{"compound": "gas-phase reaction Hf(CH3)2Cp2 + Si(OH)(CH3)(OSiH3)2 → Hf(OSi(CH3)(OSiH3)2)(CH3)Cp2 + CH4", "system": "second reactant: a molecular model of a silanol beside a methyl; surface modeled: a low-k organosilicate", "method": "transition-state theory with Eckart tunneling on r²SCAN-D4//ωB97X-D3(BJ)", "remark": "not checked against measurements; overstated, as the saddle lies below the reactants", "log10 of the high-pressure-limit rate constant (cm³ molecule⁻¹ s⁻¹) at 100 °C": -18.5, "log10 of the high-pressure-limit rate constant (cm³ molecule⁻¹ s⁻¹) at 200 °C": -18.5, "log10 of the high-pressure-limit rate constant (cm³ molecule⁻¹ s⁻¹) at 300 °C": -18.5, "log10 of the high-pressure-limit rate constant (cm³ molecule⁻¹ s⁻¹) at 400 °C": -18.4}
{"compound": "Rh(CH2CHCH2)(CO)2 + Si2H6 → Rh(SiH3)(CO)2 + SiH3CH2CHCH2 (silylation, gas phase)", "method": "transition-state theory with Eckart tunneling on PW6B95-D3(BJ)//ωB97X-D3(BJ)", "remark": "not checked against measurements", "log10 of the high-pressure-limit rate constant (cm³ molecule⁻¹ s⁻¹) at 100 °C": -19.3, "log10 of the high-pressure-limit rate constant (cm³ molecule⁻¹ s⁻¹) at 200 °C": -18.5, "log10 of the high-pressure-limit rate constant (cm³ molecule⁻¹ s⁻¹) at 300 °C": -17.9, "log10 of the high-pressure-limit rate constant (cm³ molecule⁻¹ s⁻¹) at 400 °C": -17.4}
{"compound": "gas-phase ligand exchange between Cu(acac)2 and Zn(C2H5)2 to give Cu(C2H5)(acac) and Zn(C2H5)(acac)", "system": "acac: acetylacetonate", "method": "transition-state theory with Eckart tunneling on PW6B95-D3(BJ)//ωB97X-D3(BJ)", "remark": "not checked against measurements; overstated, as the saddle lies below the reactants", "log10 of the high-pressure-limit rate constant (cm³ molecule⁻¹ s⁻¹) at 100 °C": -13.4, "log10 of the high-pressure-limit rate constant (cm³ molecule⁻¹ s⁻¹) at 200 °C": -14.0, "log10 of the high-pressure-limit rate constant (cm³ molecule⁻¹ s⁻¹) at 300 °C": -14.4, "log10 of the high-pressure-limit rate constant (cm³ molecule⁻¹ s⁻¹) at 400 °C": -14.6}
{"compound": "the gas-phase ligand exchange PtCl2(CO)2 + SiH(CH3)3 → PtHCl(CO)2 + SiCl(CH3)3", "method": "transition-state theory with Eckart tunneling on PBE0-D3(BJ)//ωB97X-D3(BJ)", "remark": "not checked against measurements; a far lower saddle may exist", "log10 of the high-pressure-limit rate constant (cm³ molecule⁻¹ s⁻¹) at 100 °C": -26.7, "log10 of the high-pressure-limit rate constant (cm³ molecule⁻¹ s⁻¹) at 200 °C": -24.2, "log10 of the high-pressure-limit rate constant (cm³ molecule⁻¹ s⁻¹) at 300 °C": -22.5, "log10 of the high-pressure-limit rate constant (cm³ molecule⁻¹ s⁻¹) at 400 °C": -21.3}
{"compound": "the gas-phase abstraction SiH3N(CH3)2 + OH → SiH2N(CH3)2 + H2O", "method": "transition-state theory with Eckart tunneling on PBE0-D3(BJ)//ωB97X-D3(BJ)", "remark": "overstated, as the saddle lies below the reactants", "log10 of the high-pressure-limit rate constant (cm³ molecule⁻¹ s⁻¹) at 100 °C": -10.7, "log10 of the high-pressure-limit rate constant (cm³ molecule⁻¹ s⁻¹) at 200 °C": -11.1, "log10 of the high-pressure-limit rate constant (cm³ molecule⁻¹ s⁻¹) at 300 °C": -11.3, "log10 of the high-pressure-limit rate constant (cm³ molecule⁻¹ s⁻¹) at 400 °C": -11.4}
{"compound": "gas-phase protolysis Ru(EtCp)(dmpd) + N2H4 → Ru(NH2NH)(EtCp) + Hdmpd", "system": "Hdmpd: 2,4-dimethyl-1,3-pentadiene, dmpd: 2,4-dimethylpentadienyl", "method": "transition-state theory with Eckart tunneling on PW6B95-D3(BJ)//ωB97X-D3(BJ)", "remark": "the same calculation in ωB97M-V missed its lab check on rates", "log10 of the high-pressure-limit rate constant (cm³ molecule⁻¹ s⁻¹) at 100 °C": -27.6, "log10 of the high-pressure-limit rate constant (cm³ molecule⁻¹ s⁻¹) at 200 °C": -24.9, "log10 of the high-pressure-limit rate constant (cm³ molecule⁻¹ s⁻¹) at 300 °C": -23.1, "log10 of the high-pressure-limit rate constant (cm³ molecule⁻¹ s⁻¹) at 400 °C": -21.9}
{"compound": "exchange reaction MoO2F2(g) + AlH(CH3)2(g) → MoH(O)2F(g) + Al(CH3)2F(g)", "method": "transition-state theory with Eckart tunneling on r²SCAN-D4//ωB97X-D3(BJ)", "remark": "not checked against measurements; in ωB97M-V at 300 °C it's limited by collisions, so only an upper bound; overstated, as the saddle lies below the reactants", "log10 of the high-pressure-limit rate constant (cm³ molecule⁻¹ s⁻¹) at 100 °C": -9.5, "log10 of the high-pressure-limit rate constant (cm³ molecule⁻¹ s⁻¹) at 200 °C": -9.4, "log10 of the high-pressure-limit rate constant (cm³ molecule⁻¹ s⁻¹) at 300 °C": -9.4, "log10 of the high-pressure-limit rate constant (cm³ molecule⁻¹ s⁻¹) at 400 °C": -9.3}
{"compound": "gas-phase formation of Sn(HCOO)Cl3 and HCl from SnCl4 and HCOOH by protonolysis", "method": "transition-state theory with Eckart tunneling on PBE0-D3(BJ)//ωB97X-D3(BJ)", "remark": "the same calculation in ωB97M-V missed its lab check on rates", "log10 of the high-pressure-limit rate constant (cm³ molecule⁻¹ s⁻¹) at 100 °C": -20.7, "log10 of the high-pressure-limit rate constant (cm³ molecule⁻¹ s⁻¹) at 200 °C": -19.3, "log10 of the high-pressure-limit rate constant (cm³ molecule⁻¹ s⁻¹) at 300 °C": -18.3, "log10 of the high-pressure-limit rate constant (cm³ molecule⁻¹ s⁻¹) at 400 °C": -17.6}
{"compound": "gas-phase formation of SiCl3OCH3 and HCl from SiCl4 and CH3OH by protonolysis", "method": "transition-state theory with Eckart tunneling on r²SCAN-D4//ωB97X-D3(BJ)", "remark": "the same calculation in ωB97M-V missed its lab check on rates", "log10 of the high-pressure-limit rate constant (cm³ molecule⁻¹ s⁻¹) at 100 °C": -22.5, "log10 of the high-pressure-limit rate constant (cm³ molecule⁻¹ s⁻¹) at 200 °C": -20.7, "log10 of the high-pressure-limit rate constant (cm³ molecule⁻¹ s⁻¹) at 300 °C": -19.5, "log10 of the high-pressure-limit rate constant (cm³ molecule⁻¹ s⁻¹) at 400 °C": -18.6}
{"compound": "the gas-phase protolysis NbI5 + HCOOH → Nb(HCOO)I4 + HI", "method": "transition-state theory with Eckart tunneling on PBE0-D3(BJ)//ωB97X-D3(BJ)", "remark": "the same calculation in ωB97M-V missed its lab check on rates; overstated, as the saddle lies below the reactants; another path may be far faster", "log10 of the high-pressure-limit rate constant (cm³ molecule⁻¹ s⁻¹) at 100 °C": -15.1, "log10 of the high-pressure-limit rate constant (cm³ molecule⁻¹ s⁻¹) at 200 °C": -14.9, "log10 of the high-pressure-limit rate constant (cm³ molecule⁻¹ s⁻¹) at 300 °C": -14.8, "log10 of the high-pressure-limit rate constant (cm³ molecule⁻¹ s⁻¹) at 400 °C": -14.7}
{"compound": "gas-phase formation of SiHCl2OOH and HCl from SiHCl3 and H2O2 by protonolysis", "method": "transition-state theory with Eckart tunneling on ωB97M-V//ωB97X-D3(BJ)", "remark": "this method missed its lab check on rates", "log10 of the high-pressure-limit rate constant (cm³ molecule⁻¹ s⁻¹) at 100 °C": -25.9, "log10 of the high-pressure-limit rate constant (cm³ molecule⁻¹ s⁻¹) at 200 °C": -23.5, "log10 of the high-pressure-limit rate constant (cm³ molecule⁻¹ s⁻¹) at 300 °C": -21.8, "log10 of the high-pressure-limit rate constant (cm³ molecule⁻¹ s⁻¹) at 400 °C": -20.6}
{"compound": "gas-phase abstraction Pt(MeCp)(CH3)3 + CH3 → Pt(cyclo[C(CH2)CHCHCHCH])(CH3)3 + CH4", "method": "transition-state theory with Eckart tunneling on ωB97M-V//ωB97X-D3(BJ)", "remark": "not checked against measurements", "log10 of the high-pressure-limit rate constant (cm³ molecule⁻¹ s⁻¹) at 100 °C": -18.5, "log10 of the high-pressure-limit rate constant (cm³ molecule⁻¹ s⁻¹) at 200 °C": -17.5, "log10 of the high-pressure-limit rate constant (cm³ molecule⁻¹ s⁻¹) at 300 °C": -16.8, "log10 of the high-pressure-limit rate constant (cm³ molecule⁻¹ s⁻¹) at 400 °C": -16.3}